DFT (PBEsol) gives orthorhombic Nb2Ti2CN3 (space group Pmmm, orthorhombic) (ε_[010] = +0.5%, uniaxial) a d_max from C to its first coordination shell of 2.167 Å and a mean ε_trans of -0.076 %.